Simulation summary

With r2SCAN on r2SCAN+rVV10 geometries, we obtain for an O atom (in C2H3O2; bonded to C; accepting 2 H bonds from O) of reacted acetic acid (split into C2H3O2 (on Al) and H (on O)) on AlN(0001), with OH on three in four of the top Al atoms and H2O on the rest (coverage 1.00 per nm²) (remark: the slab has an unscreened polarization field; the surface is metastable, as it has a lower form; other products may be lower) a ground-state q_Bader(O) of -1.23 e, a Bader charge of O with the core hole (hole charge included) of -0.70 e and an increase in the adsorbate's Bader electron population with the core hole (an overestimate of the charge transfer) of 0.16. With r2SCAN+rVV10, we obtain for h-BN-like bulk Al0.67Sc0.33N (layers kept flat) with 2.08% cation-site Zn and 2.08% anion-site O substitution (zero external stress, random alloy modelled by one Al31Sc16ZnN47O SQS) a V per cation of 21.85 Å³ and a c/a of 1.254. Calculations on an additional B atom in a-Ta36Si14N50 (no ZPVE, mean of per-cell values) with r2SCAN (remark: not checked against measurements; the glass itself settled at a saddle, which makes this unsure; for H in metallic glasses such barriers are mostly above the measured ones; a learned potential made the glass) yield a Q_perm per atom, from α-rhombohedral B of 2.35 eV. Calculations on thermal ALD of TiSi2 on Si/Ti-terminated C54-TiSi2(131) (axes a < b < c) from Ti(CH3)2Cp2, then SiH2Cl2 (doses: 10 Pa for 2 s then 100 Pa for 10 s, with 5 s purges) with a mean-field microkinetic model on r2SCAN+rVV10//rev-vdW-DF2 (worse than guessing on published processes) (remark: this model missed its lab check; the model has no sink for the precursor's carbon, so any that stays limits growth; saturation is unsure, as dense layers rebuild the surface; no growth of TiSi2, with solid C favoured; that may be false, as this functional puts deposition too far uphill; not yet steady) yield a net growth per cycle (GPC) of Si at 300 °C of 0.00 atoms/nm² and a net growth per cycle (GPC) of Ti at 300 °C of 0.00 atoms/nm². Calculations on C2H5 adsorbed on Rh(111) precovered with 2.5 Me-amd per nm² (1.57 nm² cell, Me-amd: N,N'-dimethylacetamidinate) with optB88-vdW//rev-vdW-DF2 (remark: the same calculation in rev-vdW-DF2 missed its lab check on clean surfaces) yield a formation energy relative to CH4(g) and H2(g) of 0.91 eV. With PBEsol ΔSCF on r2SCAN+rVV10 geometries, we obtain for a C atom (bonded to 3 H and C; one of 2 alike) of intact adsorbed acetone on bare Ge(100) p(2×2) surface with tilted dimers (θ = 0.78 nm⁻²) (remark: not checked against measurements) a ΔEB(C 1s) versus C bonded to 3 H and C in acetone vapour of -2.05 eV. Calculations on solid Fe(C5H7O3)3 (C5H7O3 has SMILES COC(=O)C=C(C)[O-]) (molecular crystal, space group P-1, 2 formula units per primitive cell, hypothetical packing copied from the Al analogue) with r2SCAN-D4//rev-vdW-DF2 (remark: the same calculation in rev-vdW-DF2 missed its lab check on differences between like compounds; melting and decomposition are ignored; this method overstates metal-organics' vapor pressures, on average over tenfold) yield a log₁₀(P_sat/Pa) at 25 °C of -3.1, a log₁₀(P_sat/Pa) at 100 °C of 1.4, a log₁₀(P_sat/Pa) at 150 °C of 3.5, a log₁₀(P_sat/Pa) at 200 °C of 5.2 and a temperature for a sublimation pressure of 1 Torr of 388 K. With HSE06, we obtain for the nitrogen–fluorine complex (N_{O}–F_{O}) in θ-alumina in C2/m, #12 (charge -1, spin 1/2, on the O site with 3 Al at a mean 1.83 Å and the O site with 4 Al at a mean 1.93 Å, about C1 symmetry, nucleus: F with 2 Al at 1.82 to 1.89 Å, part of the defect, 1.82 Å from the atom with the most spin) (remark: this charge is never the stable one; in a test radical the isotropic part was over 25% off the all-electron value) a ¹⁹F hyperfine A-tensor eigenvalue with the smallest absolute value of 937 MHz, a ¹⁹F hyperfine A-tensor eigenvalue with the second-largest absolute value of 942 MHz, a ¹⁹F hyperfine A-tensor eigenvalue with the largest absolute value of 1099 MHz and a core spin-polarization component of the ¹⁹F isotropic HFCC of -14.3 MHz. Calculations on BH2 on Me-amd-precovered Ir(111) (2.5 Me-amd/nm²) (1.61 nm² cell, Me-amd: N,N'-dimethylacetamidinate) with rev-vdW-DF2 (remark: this method missed its lab check on clean surfaces; the clean surface's cell may differ in width) yield an E_ads − E_ads(clean surface), positive if weaker of 0.17 eV. With PBEsol, we obtain for perovskite BaTiO3 with 1 Ba replaced by Na and 1 Ti by Ta in a supercell of 8 formula units (single SQS realization, stress-free, space group Cm, pseudocubic a ≤ b ≤ c, single-domain, 0 K, fixed-strain (clamped) response) (remark: the same calculation in r2SCAN+rVV10 missed its lab check; the cell is polar, so this may be a frozen ferroelectric's response) a mean static dielectric constant ε0 of 59.5, a static dielectric tensor component εaa of 60.5, a static κ along the b axis of 60.5 and a static dielectric constant along c of 57.4. With r2SCAN, we obtain for interstitial F in amorphous In-Zn oxide (In:Zn = 2:1) (at a site where it rests at charge -1 as a fluoride ion, with F bonded to Zn at 2.07 Å, In at 2.18 Å, In at 2.47 Å, Fermi level at the conduction band minimum, against ½F2) (remark: a learned potential made the glass; not checked against measurements; one site in one model) an E_form, charge state -1 of -2.87 eV. Calculations on an O atom (bonded to 1 H at 1.02 Å and 2 Si at 1.76 to 1.81 Å; bonded to the added H; 2.7 Å into the amorphous SiO2 from the interface at the Si face (0001) of 4H-SiC) at an O vacancy with added 2 H (charge +2; 1.2 Å into the amorphous SiO2 from the interface at the Si face (0001) of 4H-SiC) in a stack of SiO2 on the polar faces of 4H-SiC with PBEsol ΔSCF on HSE06 geometries (remark: atoms' shifts narrowly missed their lab check; one small model of the interface; the passivant doesn't stay bonded at the defect) yield an O 1s chemical shift relative to the same atom in the absence of the defect of 2.64 eV, an initial-state contribution to the O 1s core-level shift relative to the same atom without the defect of 2.98 eV and a core-hole screening contribution to the O 1s shift with respect to the same atom in the absence of the defect of -0.34 eV.